## HCl on Ni/Si-terminated NiSi(111)
detailed balance with unit sticking on optB88-vdW//rev-vdW-DF2 results
remark: the same calculation in rev-vdW-DF2 missed its lab check on binding energies
base-10 logarithm of the desorption rate constant in s⁻¹ at 200 °C: 11.2
base-10 logarithm of the desorption rate constant in s⁻¹ at 300 °C: 11.6
base-10 logarithm of the desorption rate constant in s⁻¹ at 400 °C: 11.9

## gaseous Se(SiH3)Cl
PBE0-D3(BJ) results
Se-Si bond length (central atom to ligand): 2.283 angstrom
Se-Cl bond length (central atom to ligand): 2.173 angstrom
partial charge on the central Se from IAO population analysis: 0.02 e
net Bader charge on the Se center: -0.30 e

## monocation [In(H$_{3}$SiO$_{4}$)$_{2}$(H$_{2}$O)$_{4}$]⁺ in water solution, octahedral, singlet, ligand bound by 2 O, protonated at O ×6; ligand, in any protonation state: silicate
B3LYP-D4/C-PCM with no outer waters results
O-H bond distance (most positive H): 0.973 angstrom
ZPE: 512.2 kJ/mol
coordination number of indium: 6

## the reaction SiClF3* → SiF3* + Cl* on Si-terminated Mo5Si3(110)
harmonic transition-state theory on rev-vdW-DF2 results
remark: this method missed its lab check on barriers
base-10 logarithm of the forward reaction rate constant in s⁻¹ at 200 °C: 6.8
base-10 logarithm of the forward reaction rate constant in s⁻¹ at 300 °C: 7.7
base-10 logarithm of the forward reaction rate constant in s⁻¹ at 400 °C: 8.3
log10 of the reverse reaction rate per site in s⁻¹ at unit coverages and 300 °C: -3.7
common logarithm of the reaction probability per molecule striking the surface from the gas at 300 °C: -6.0

## Ti-substituted Pca2₁ ZrO$_{2}$, 6.25% of cation sites, (111) film at -1% biaxial strain, one quasi-random Zr30Ti2O64 cell, uniform polarization reversal with the polar and spacer layers swapping roles
DFT-PBEsol results
remark: not checked against measurements
ferroelectric switching barrier: 38.7 meV per formula unit
energy of the switched state relative to the initial state, with the dopant sites unchanged: 0.0 meV per formula unit
ferroelectric polarization P$_{s}$ along c, half of the total reversal 2P_s: 57.1 μC cm⁻²

## NH2 adsorbed on β-Si3N4(0001) with 6.0 OH and 6.0 NH per nm², coverage 0.67 per nm², intact
r2SCAN+rVV10 results
remark: the surface is metastable, as it has a lower form
Bader charge on the adsorbate (net, positive for electron loss): 0.02 e
adsorption-induced vacuum level shift: -0.36 eV
absolute value of the Hirshfeld magnetic moment on the adsorbate: 0.93 μ_B

## unsupported 6-cation-layer slab model of the rutile (P42/mnm) TiO$_{2}$ (100) surface, 2×2 cell, with 3 × (O replaced by 2 F) on each face per 54 Å² cell
r2SCAN+rVV10 results
remark: not checked against measurements
CN_eff (cation layer 1 from the surface, two-face average): 4.7
CN_eff (cation layer 2 from the surface, two-face average): 5.75
CN_eff (cation layer 3 from the surface, two-face average): 5.9

## bare amorphous InGaZnO4, Si atom (bonded to 4 Cl, and to O of the surface) of intact adsorbed SiCl4, coverage 0.86 per nm²
r2SCAN+rVV10 results
remark: one small patch, and a learned potential made the glass; at best metastable, as a reacted form is lower
length of the shortest silicon–chlorine bond: 2.08 angstrom
length of the longest silicon–chlorine bond: 2.28 angstrom
silicon–oxygen bond distance to the surface: 1.74 angstrom
height z (z = 0 at the top heavy atom of the adsorbate-free surface): -0.1 angstrom

## YAl3N4 in Cm, P on N's site, an ordered alloy, on the 2a site with 4 Al neighbours at a mean 2.02 Å, with chemical potentials relative to the elements of 0 eV for P and 0 eV for N
r2SCAN with HSE06 band edges results
remark: not checked against measurements
E$_{f}$(q = 0, E$_{F}$ = E$_{VBM}$): 0.81 eV
formation energy with the Fermi level at midgap: 0.81 eV

## gaseous WF5(OtBu)⁺, doublet, cation of: (tert-butoxo)pentafluorotungsten
ωB97X-D3(BJ) results
remark: the ion is at best metastable
maximum Hirshfeld net spin (α − β) at any one fluorine centre: 0.01
Hirshfeld spin on the OC(CH3)3 fragment: 0.96

## monolayer HfSe2 on a polar monolayer of α-In2Se3-type In2S3, 1×1 on 1×1 cells, the polar layer strained to fit, the polar layer's dipole towards HfSe2, which lies on its fourfold side
optB86b-vdW results
remark: not checked against measurements
valence-band offset ΔE$_{v}$ (HfSe$_{2}$ minus polar layer): -0.228 eV
HfSe$_{2}$ VBM vs. vacuum below the polar layer: -7.120 eV
conduction band edge difference (HfSe$_{2}$ minus polar layer): -0.922 eV
HfSe$_{2}$ conduction band edge position versus the vacuum level outside the polar layer's bottom surface: -6.640 eV

## molecular O$_{2}$ trapped interstitially in an amorphous In/Ga/Zn oxide, In:Ga:Zn = 2:1:2, at a site beside a void where it rests at charge 0 as a triplet O2 molecule, with O bonded to no metal, and O bonded to no metal
DFT (r2SCAN) results
remark: a learned potential made the glass; not checked against measurements, and a related check on crystals missed; one site in one model; in a larger cell the conduction band may take its electrons
(2−/0) thermodynamic transition level below the conduction band edge: -0.05 eV
(2−/−) thermodynamic transition level below the conduction band edge: -0.29 eV

## OsAl in Pm-3m, interstitial N
RPBE results
remark: not checked against measurements
ΔE$_{f}$ relative to the most stable N site (Os-rich limit set by E$_{f}$ = 0 for a native defect): 0.00 eV
ΔE$_{f}$ relative to the most stable N site (Al-rich limit set by E$_{f}$ = 0 for a native defect): 0.00 eV
ΔE$_{f}$ relative to the most stable N site (midpoint chemical potentials): 0.00 eV

## gas-phase dissociative ionization e⁻ + CoCl2(NMe3) → CoCl2 + NMe3⁺ + 2 e⁻
ωB97M-V//ωB97X-D3(BJ) results
remark: not checked against measurements
thermochemical onset at 0 K: 9.02 eV

## the gas-phase ion-pair formation e⁻ + TiF4(OH2) → TiF3(OH2)⁺ + F⁻ + e⁻
B2GP-PLYP-D3(BJ)//ωB97X-D3(BJ) results
remark: not checked against measurements
thermochemical onset at 0 K: 9.56 eV

## fluorinated α-Al2O3(0001), with 15.3 F per nm², reaction AlCl2* + F* + HCl(g) → AlCl3* + HF(g) at a top Al atom (originally bonded to 3 O and 3 F), 1.37 nm² cell
rev-vdW-DF2//r2SCAN+rVV10 results
remark: not checked against measurements; a state may be metastable
reaction energy of ligand uptake: 1.35 eV

## Σ5 (210)[001] symmetric tilt grain boundary in fcc Ir, pulled along its normal at 0 K with the lateral lattice held, 30-site bicrystal 3.9 Å across at its narrowest with boundaries 13 Å apart, 450 eV cutoff
DFT-PBEsol results
remark: not checked against measurements
last normal stress before it first gives way: 27.8 GPa

## iridium monosilicide in Pnma, migration of a lattice Ir atom into a neighboring V_Ir site, 2.83 Å jump with fractional vector -0.5, 0, 0.09
r2SCAN + a wind-force scattering model results
remark: this method missed its lab check; the crystal distorts easily, so it may depend on the cell; may depend on the cell's size; another atom leaves its site on the way; its sign is often wrong in transition metals
wind effective charge–resistivity product K for current along the hop direction (negative if the atom is pushed with the electrons): -316 μΩ·cm

## bare W(110) versus amorphous SiO2 with 4.1 OH per nm², initial uptake of HfCl4 after the inhibitor iodoethane (100 Pa; a layer with a one-molecule gap in each cell wherever it stays), precursor at 10 Pa
transition-state theory on r2SCAN+rVV10 (no better than guessing on published processes) results
remark: this method missed its lab check on sticking probabilities; first steps on ideal surfaces, not a film's selectivity; one patch of a glass that a learned potential made; the slab has a lower form; this approach missed its lab check on selectivity; uptake on W(110) may be too high
log10 of the uptake rate ratio of W(110) to SiO$_{2}$ at 150 °C: 0.0
log10 of the uptake rate ratio of W(110) to SiO$_{2}$ at 250 °C: 0.0
log10 of the uptake rate ratio of W(110) to SiO$_{2}$ at 350 °C: -0.3

## quartz (silica) in P3$_{2}$21, substitutional Sn on the Si site paired with an O monovacancy, net spin 1 μB at charge -1 and 0 μB at charge -2
DFT (r2SCAN) results
remark: the same atoms are lower as another defect; such energies were too low in their lab check
vertical photoionization energy for electron emission from charge state -2: 1.63 eV
vertical transition energy for radiative hole capture, initial charge state -2: 4.98 eV

## Σ33 (225)[1-10] symmetric tilt grain boundary in rock-salt TiN
DFT (r2SCAN) results
remark: not checked against measurements
grain boundary energy: 2.782 J/m²
V$_{exc}$ per unit area: 0.56 angstrom

## unsupported (11$\bar{2}$0) slab of corundum-type α-Ga$_{2}$O$_{3}$ (space group R$\bar{3}$c) containing 6 cation layers, indexed on a 5.0 × 5.0 × 13.4 Å cell, with 4 H2O taken up on each face per 39 Å² cell
r2SCAN+rVV10 results
remark: not checked against measurements; some molecules are loosely bound and turn easily; sensitive to the arrangement of H
absolute value of the vacuum-level discontinuity across the film: 0.03 eV
ionization energy shift with respect to the bare film (referenced to the bulk band edge, average of both faces): -1.04 eV

## Al substituting for Ru at the metastable form of the coincidence interface of RuAl(110) with O-terminated α-quartz SiO2(0001), one antisite atom per 1.26 nm², matched at 10:6 surface cells, rotated by 0°, SiO2 strained by 1.1% and -1%
DFT (r2SCAN) results
remark: this method missed its lab check; an idealized interface, with no sites tried inside the SiO2; the partner has distorted; the clean interface may be only metastable; may not be fully relaxed; the host has moments that may be an artifact; the interface was relaxed in a higher electronic state; the conductor would break within itself first; the fracture surfaces are metastable; the bare oxygen-rich face may have a lower form
work-of-separation change per antisite atom, Rice–Wang, RuAl fracture surface (embrittling if negative): 0.83 eV
ΔW$_{sep}$ per area (antisite on the RuAl fracture surface): 0.11 J/m²

## N2O adsorbed on bare cubic TaN(100), distorted, coverage 0.65 per nm², reacted: split into N2 (on Ta) and O (on Ta), 1 N-O bond opened
rev-vdW-DF2 results
remark: the same calculation in r2SCAN+rVV10 missed its lab check; the thin slab distorts; the surface is metastable, as it has a lower form; other products may be lower
ΔE$_{ads}$, reactive, from the gas phase (exothermic < 0): -5.14 eV

## first intermediate in the aqueous cleavage of the Zr-O bond of Zr(OH)3-OSi(OH)3 (a cluster model of a silicate of Zr) by H3PO4, 3 further explicit waters, etchant at 1 mol/L, a path on which the metal first binds the new group; at this point: with the bond whole and a new group other than water on the metal
B3LYP-D4/C-PCM results
Zr-O bond distance (bond to the leaving group): 1.975 angstrom

## aluminum in Fm$\bar{3}$m, coherent (111) twin boundary, under 3% tensile strain along the plane's normal, counting the work against that constant stress
PBEsol on r2SCAN geometries results
remark: not checked against measurements
planar fault energy: 45.4 mJ/m²

## Mo(NH3)Br4 adsorbed on Mo/N-terminated β-Mo2N(001)
RPBE//rev-vdW-DF2 results
remark: the same calculation in rev-vdW-DF2 missed its lab check
formation energy taking Mo(s), HBr(g), NH$_{3}$(g) and H$_{2}$(g) as the reference states: -5.37 eV

## Si$_{44}$N$_{62}$H$_{26}$ supercell representing amorphous SiN:H with 20 at% H, reaction Si-H + HBr → Si-Br + H2 of one molecule with one Si-H bond, at one 1.48 Å bond picked for a low transition state, with the attacked Si bonded to H at 1.48, N at 1.72, N at 1.73 and N at 1.75 Å, and the leaving H to 1 Si, with the molecule beside it, before it reacts
r2SCAN+rVV10 results
remark: the glass is a bond-switching model
Bader charge on the attacked Si atom: 3.00 e
AIM charge on the departing hydrogen atom: -0.67 e
Bader charge of the molecule-derived Br: -0.29 e
partial charge (Bader) on the transferred H: 0.23 e

## amorphous In-Ga-Zn-O (In:Ga:Zn = 1:1:2), Zn atom (bonded to 4 O at 1.83 to 2.08 Å), defect-free, quenched sample 4
DFT (r2SCAN) results
remark: such values missed their lab check; a learned potential made the glass
⁶⁷Zn NQCC (C_Q): -30.1 MHz
η (EFG): 0.64

## single Mo adatom on Ti-substituted Ru(0001) (Ti in 1/4 of the top layer)
RPBE results
remark: the same calculation in r2SCAN+rVV10 missed its lab check on metal adatoms; the added element's arrangement is assumed
atomic adsorption energy with respect to the isolated atom (negative means binding): -5.254 eV

## wurtzite gallium nitride in P6$_{3}$mc, N vacancy, charge +1, no free-carrier scattering, 1e20 defects/cm³
PBEsol (partly with r2SCAN force constants) + T-matrix and Boltzmann transport results
remark: the same calculation in r2SCAN missed its lab check on dopants that give free carriers; the defect's scattering is probably a little low; a lower structure may have been missed; this charge state may not be the stable one
lattice thermal conductivity perpendicular to the c axis at room temperature: 91.4 W m⁻¹ K⁻¹
lattice thermal conductivity along the c axis at room temperature: 86.7 W m⁻¹ K⁻¹

## vanadium nitride in P$\bar{6}$m2, neutral N monovacancy, rich limits set by the pure elements or spontaneous vacancies, ignoring other compounds
PBEsol on r2SCAN geometries results
remark: not checked against measurements
energy of formation at V-rich chemical potentials: 1.15 eV
energy of formation at N-rich chemical potentials: 3.91 eV